Computed values

At the r2SCAN level, an O atom (neighbours Ga at 1.87 Å (which has 4 O), Ga at 1.92 Å (4 O), Ga at 2.12 Å (5 O); 3.95 Å from the defect) at an O vacancy (charge +2; the missing O was bonded to 1 In and 2 Ga; nearest metals Ga at 2.4 Å, In at 2.5 Å, Ga at 2.9 Å, Ga at 2.9 Å and Ga at 3.3 Å) in amorphous InGaZnO_x (In/Ga/Zn molar ratio 1/4/1) (remark: such values missed their lab check; a learned potential made the glass) shows a ¹⁷O quadrupolar coupling constant C_Q of 4.49 MHz and an EFG tensor asymmetry of 0.72.

At the HSE06 level, N-site C (C_{N}) in wurtzite AlN (charge +1, spin 1, about C1 symmetry, nucleus: Al with 3 N at 1.84 to 1.87 Å and 1 C at 2.04 Å, 2.04 Å from the atom with the most spin) shows an e²qQ/h of ²⁷Al of 10.3 MHz, an asymmetry parameter of the electric-field-gradient (EFG) tensor of 0.43, an integrated spin magnetization in the atom's Voronoi volume of 0.052 electrons, an integrated s spin density inside the atomic PAW sphere of -0.001 electrons, a p-orbital spin population in the atom's PAW sphere of 0.021 electrons and a d-orbital spin population in the atom's PAW sphere of 0.016 electrons.

At the LAK + Landauer transport level, Ni at the [1-10]-tilt Σ3 (112) coherent twin boundary in body-centered cubic Mo (dopant on Mo site, 8.22 dopant atoms/nm²) (remark: the same calculation in r2SCAN missed its lab check on pure metals' clean boundaries; may not be converged) shows a ΔRA relative to the clean boundary of 0.168 fΩ m², a RA product of 0.844 fΩ m², a mean probability of electron backscattering at the interface of 49.3 % and a Landauer conductance per unit area of 0.5844 ×10¹⁵ S/m².

At the rev-vdW-DF2 level, Ru(CH3NC(CH3)NCH2)(Me-amd)(CO)2 adsorbed on Ru(0001) (Me-amd: N,N'-dimethylacetamidinate) (remark: this method missed its lab check; some starts fell apart, so it may be short-lived) shows a formation energy E_f with respect to solid ruthenium and gaseous CH4, NH3, H2O and H2 of 8.56 eV.

At the optB88-vdW//rev-vdW-DF2 level, the elementary step Ti(C6H6)2* + * → Ti(C6H6)* + C6H6* on Si-terminated TiSi2(111) in the C54 phase (remark: the same calculation in rev-vdW-DF2 missed its lab check; the saddle is mainly another motion than the bond's breaking) shows a transition-state energy relative to the adsorbed reactant of 0.72 eV and a TS energy vs. gas-phase reactant of -0.44 eV.

At the CCSD(T)//ωB97X-D3(BJ) level, gaseous SnOCl2 (name: dichlorooxotin) (remark: not checked against measurements) shows a vertical IP of 10.50 eV, an adiabatic ionisation potential (AIP) of 10.04 eV, a vertical electron affinity (VEA) of 1.62 eV, an EA (adiabatic) of 2.93 eV and an E(neutral) − E(anion) at the anion's equilibrium geometry of 4.11 eV.

At the RPBE//rev-vdW-DF2 level, the reaction PH2* → PH* + H* on Ni-terminated δ-Ni2Si(100) (axes b < a < c) (remark: not checked against measurements) shows a reaction energy at infinite separation of the adsorbed species of 0.20 eV.

At the ωB97X-D3(BJ) level, gaseous Se2⁺ (doublet, cation of: diselenium) shows a zero point energy (ZPE) of 0.031 eV and a harmonic wavenumber (ω_e) of 493 cm-1.

According to HSE06, O-site Te (Te_{O}) in beta-Ga2O3 (space group C2/m) (O site, CN = 3 (Ga), d_avg = 1.91 Å, M = 1 μB (q = +5), 0 μB (q = +4)) (remark: it has rearranged away from the named sites; one charge is never the lowest (negative U); the same atoms are lower as another defect; an unsure charge correction; from an extrapolated curve; such barriers missed their lab check, and real ones can be far lower) has a classical activation energy for electron capture at charge +5, from the CC diagram of 0.80 eV.

According to rev-vdW-DF2//r²SCAN+rVV10, ClF3 adsorbed on amorphous InGaZnO4 with 6.9 OH per nm² (coverage 0.86 per nm², intact) (remark: not checked against measurements; one small patch, and a learned potential made the glass; the surface is metastable, as it has a lower form; at best metastable, as a reacted form is lower in r2SCAN+rVV10) has an E_ads (negative for stable adsorption) of -1.15 eV.

According to r²SCAN+rVV10, a C atom (in C3H9Si; bonded to 3 H and Si; C-Si 1.85 Å; one of 2 alike) of the adsorbed product of the step SiMe3Cl → SiMe3* + Cl* on bare alpha-Al2O3 (0001) (adsorbed at an areal density of 0.73/nm²) (remark: the product may have lower forms) has a bond distance R(C–H) of 1.09 Å and a Δz above the uppermost heavy atom of the adsorbate-free surface of 2.5 Å.

According to HSE06 ΔSCF, a Si atom (bonded to 4 O at 1.61 to 1.63 Å; 3.0 Å from the defect's centre; 5.3 Å into the amorphous SiO2 from the interface) at a Si dangling bond (backed by three O) (charge 0; spin moment 1 μB; 3.1 Å into the amorphous SiO2 from the interface) in a stack of SiO2 on (001) silicon (remark: atoms' shifts narrowly missed their lab check; one small model of the interface; the mean of any spin-split line; the frozen core made Si's shifts 12% too large in test molecules; includes this model's interface dipole) has a BE(Si 2p) − mean BE(Si 2p inside defect-free Si) of 4.11 eV.

According to ωB97X-D3(BJ), gaseous SiEtF2⁺ (singlet, cation of: ethyldifluorosilicon) has a stockholder (Hirshfeld) charge on Si of 0.92 e, a Hirshfeld (stockholder) charge of the coordinated ethyl group of 0.26 e and a Hirshfeld net atomic charge on each fluorine of -0.09 e.

According to HSE06-D3(BJ)//r²SCAN+rVV10, the ligand transfer O* + Hacac → O-H* + acac*, which hands acac to a top Si atom (originally bonded to 4 O) on a-SiO2, 1.4 free OH per square nanometre (1.45 nm² slab cell) (remark: not checked against measurements; one patch of a glass that a learned potential made; the site is in a strained three-membered ring; the surface is metastable, as it has a lower form) has a binding energy of the reactant on the surface before reaction (negative if bound) of -1.62 eV, an energy of the product relative to the separated reactants of -1.20 eV and a reaction energy (from the separated reactants to the product, in the surface's lowest form found) of -1.56 eV.

According to ωB97M-V/C-PCM//B3LYP-D4, the wet-etch step in which aqueous OH⁻ breaks the Si-Ge bond of the SiGe cluster model SiF3-GeH3 (3 additional explicit water molecules, 1 M etchant, associative mechanism) (remark: this method missed its lab check; no saddle was found, so a constrained structure stands in for it) has a relative Gibbs energy of TS1 (Si-O formation, 25 °C, separated reactants taken as zero) of 45.0 kJ/mol and a free energy of the fourth transition state (forming the Si–O bond) with respect to the isolated reactants at 25 °C of -39.0 kJ/mol.

According to rev-vdW-DF2 on r²SCAN+rVV10 geometries, one H2 molecule in amorphous hydrogenated silicon with 10 at.% hydrogen content (simulated as H12Si108) (most stable location in one simulation box, center-to-nearest-atom distance in undisturbed glass: 2.29 Å, shortest H···H contact: 2.27 Å) (remark: not checked against measurements; a learned potential made the glass) has a ΔE_sol (free gas → dissolved state, negative if exothermic) of -0.01 eV.

At the r²SCAN+rVV10 level, wurtzite AlN with Mg on 4.17% of the cation sites and Ti on 4.17% of the cation sites (stress-free, one quasi-random Al44Mg2Ti2N48 cell) shows a piezoelectrically stiffened longitudinal sound velocity along the c axis of 10.74 km/s.

At the B3LYP-D4/C-PCM level, the transition state in the aqueous cleavage of the In-N bond of [In(OH)3-NH2]⁻ (a cluster model of InN in an alkali) by water (3 further explicit waters, in pure water, hydrolysis; at this point: In-N breaks) shows an interatomic distance r(In-N) for the bond to the departing group of 3.148 Å and an imaginary frequency magnitude of 119 cm-1.

At the B2GP-PLYP-D3(BJ)//ωB97X-D3(BJ) level, the gas-phase dissociation Si2H5(NiPr2) → NiPr2 + Si2H5 (parent molecule: (diisopropylamino)disilane) (remark: not checked against measurements) shows a dissociation energy at 0 K of 3.62 eV.

According to HSE06 on r²SCAN geometries, InAs (F-43m) with Sn on 6.25% of the In sites (1.1×10²¹ cm⁻³) (periodic array of neutral dopants, at the undoped r2SCAN+rVV10 lattice, no spin-orbit coupling) (remark: this method missed its lab check) has a calculated doping-induced band gap change between the host-like band edges of -0.130 eV.

According to r2SCAN, interstitial H near the a-SiO2/a-InGaZnO4 interface (model 2) (d = 1.5 Å from interface 1 into a-SiO2, bonding: 1 O (q = +1), 1 O (q = -1)) (remark: one site in one model; one charge is only metastable; the H stays a proton, with its electrons on the stack's own atoms; its depth differs with its charge; the same calculation in HSE06 missed its lab check) has a (+1/0) charge transition level above the VBM of amorphous InGaZnO4 of 3.16 eV.

According to rev-vdW-DF2, OH adlayer on Si-terminated NiSi2(111) (slab cell with a surface area of 1.15 nm²) (remark: the surface itself rearranges) has a surface work function at 9.5 adsorbates/nm² of 4.68 eV, a q_Bader per adsorbate (average, 9.5 nm⁻²) of -0.79 e, a surface work function at 11.3 adsorbates/nm² of 4.54 eV and a q_Bader per adsorbate (average, 11.3 nm⁻²) of -0.79 e.

According to a collision-limit estimate on PBE0-D3(BJ) with Lindemann falloff, the gas-phase reaction Co(EtCp)2 → Co(cyclo[C(CH2)CHCHCHCH])(EtCp) + CH3 (remark: not checked against measurements; a ground state's spin is unsure) has an upper-limit log10 k (k in s⁻¹) at 300 °C with 100 Pa of N2 as bath gas of -7.0.

According to HSE06, w-AlN:Y with Y at 16.7% of cation sites (relaxed lattice parameters and positions (zero stress), one Al40Y8N48 SQS, no configurational averaging) (remark: the same calculation in r2SCAN+rVV10 missed its lab check) has a high-frequency dielectric constant perpendicular to the c axis of 4.56 and an optical dielectric constant along the c-axis of 4.70.

At the HSE06-D3(BJ) on r²SCAN+rVV10 geometries level, a single Xe atom on pristine freestanding graphene (remark: r2SCAN+rVV10 missed its lab check on the few such cases measured) shows an E_ads (physisorption, negative = bound) of -0.196 eV.

At the B2GP-PLYP-D3(BJ)//ωB97X-D3(BJ) level, the gas-phase ion-pair formation e⁻ + Ga(tBu)3 → Ga(tBu)2⁻ + tBu⁺ + e⁻ (remark: not checked against measurements) shows a reaction threshold energy from thermochemistry at 0 K of 8.15 eV.

At the B3LYP-D4/C-PCM with no outer waters level, [SnF5(H2O)]⁻(aq) (octahedral structure, 2S + 1 = 1) shows a d_min(Sn–F) of 1.985 Å, a longest Sn–F bond length of 1.990 Å and a Sn–O(water) bond distance of 2.215 Å.

According to PW6B95-D3(BJ)//ωB97X-D3(BJ), the gas-phase ligand exchange ZnCl2 + Zn(C2H5)2 → Zn(C2H5)Cl + Zn(C2H5)Cl (remark: not checked against measurements) has a ΔH of reaction at 298 K of -38.8 kJ/mol.

According to ωB97M-V//ωB97X-D3(BJ), the gas-phase dissociative electron attachment e⁻ + Mo(NMe2) → Mo + NMe2⁻ (remark: not checked against measurements) has a reaction threshold energy from thermochemistry at 0 K of 1.71 eV.

At the r2SCAN level, hexagonal Al1 Lu1 Pd1 (space group P-62m) (remark: not checked against measurements; the lattice has imaginary phonons at 295 K in one or more functionals) shows a combined area of the spin-up and spin-down Fermi surfaces of 24.7 Å⁻², an average Fermi velocity of 5.72 ×10⁵ m/s and a DOS at E_F of 0.562 states/(eV atom).

According to ωB97M-V/SMD//B3LYP-D4 with 12 explicit outer waters, [VO(OH)2(H2O)2] (solvent: water) (trigonal bipyramidal, doublet) has a mean net charge of the outer water shell from IAO population analysis of 0.06 e.

According to LAK on r²SCAN geometries, a Zn atom (bonded to 4 O at 1.94 to 2.13 Å) in amorphous Ga-Zn-O with Ga:Zn = 1:2 (no defects, quench #2) (remark: such values missed their lab check; a learned potential made the glass) has a ⁶⁷Zn C_Q of 32.1 MHz.